DFT results

Crystal, Symmetry, Case, Functional, Remark, Result
GaCu2Hf2, P4/mbm, "Cu(i)⁰, 30-atom cell, from the pure elements", DFT-HSE06, doubtful: it includes the strain energy of another functional's geometry, defect formation energy 0.95 eV
TiP4, C2/c, -, DFT-r2SCAN, -, average distance from Ti to its 6 nearest neighbors 2.488 angstrom
chalcopyrite magnesium silicon arsenide, -, "Au(Mg), 1 in 16", DFT-r2SCAN, -, net spin magnetisation per cell 0.998 μB; maximum site-projected spin moment 0.157 μB
InGaZnO4 (IGZO), R3m, "Mg(Ga), 1 in 4", DFT-PBEsol, "doubtful: the moment doesn't fit the electron count, so bands are partly filled on this k-mesh", net spin magnetisation per cell 0.752 μB; maximum site-projected spin moment 0.090 μB
CdCl2 (cadmium(II) chloride), R-3m, "two-dimensional structure, 1 layer", r2SCAN+D3(BJ), -, CBM depth below vacuum 3.68 eV
GaHg2CuTeS3, Cm, -, r2SCANh, doubtful: it includes the strain energy of another functional's geometry, "energy of mixing ΔE_mix (reference states: CuHg2GaS4 and CuHg2GaTe4, both in space group I-42m) 25.24 meV/atom"
Ni2IrSb6, P-31m, "(10-10) slab, 11.5 Å film", DFT-PBEsol, -, electronic DOS in a window of about ±0.2 eV centered on the Fermi energy 0.546 states/eV per atom
MoV, -, "(001)-oriented film, about 12 Å thick ({100} on the underlying cubic axes), with W for the outermost Mo", DFT-PBEsol, -, mean NN distance 2.581 angstrom; vertical distance between the top and bottom atoms 10.28 angstrom; separation between a replacement atom and the closest atom in the rest of the thin film 2.535 angstrom
GaInAgNaTe4, I-4, -, DFT (LDA), -, heat of formation -0.31 eV atom⁻¹
CuBS2, I-42d, "Bi(Cu), 1 in 8", r2SCAN+rVV10, -, ΔE_sub 6.02 eV
NiPt2Co, Cm, "Cu(Ni) (site 3 of 3), 1 in 12", SevenNet-l3i5 (machine-learned potential), -, ΔE_sub -0.37 eV
Sr3Cu9Al2, C2/m, "Ni substituting for Cu (4-fold site), 1 in 18", DFT-r2SCAN, -, ΔE_sub -0.04 eV